Simulation summary

We ran r²SCAN+DMFT at 600 K with a fixed double counting on Tb2Fe3Al (space group #166) (remark: 4f levels left out) and found that its daylight transmittance of a metal's 10 nm film by DMFT is 21 %, its paramagnet's gap in DMFT's optics is 0.0 eV, its weight of the conductivity under 0.5 eV by DMFT, as a share of the bands' is 96 %, its absorption coefficient at 5000 nm by DMFT is 29.1 per μm, its reflectance at 5000 nm by DMFT is 84 % and its solar absorptance of a flat surface by DMFT is 37.2 %.
When ScMnSi (space group #189) is calculated with r²SCAN+DMFT at 600 K with a fixed double counting, the daylight transmittance of a metal's 10 nm film by DMFT is 28 %, the paramagnet's gap in DMFT's optics is 0.0 eV, the weight of the conductivity under 0.5 eV by DMFT, as a share of the bands' is 65 %, the absorption coefficient at 5000 nm by DMFT is 20.5 per μm, the reflectance at 5000 nm by DMFT is 78 % and the solar absorptance of a flat surface by DMFT is 47.3 %.